{"formula": "corundum (Al₂O₃)", "case": "(Ga_Al + Va_O) complex, charge +2, atom: Al with 5 O at 1.78 to 1.93 Å, 2.2 Å from the defect", "xc": "PBEsol ΔSCF on r2SCAN geometries", "remark": "such values missed their lab check, which had only other elements", "core-level Al 2p binding-energy shift (relative to the perfect crystal) [eV]": 1.02}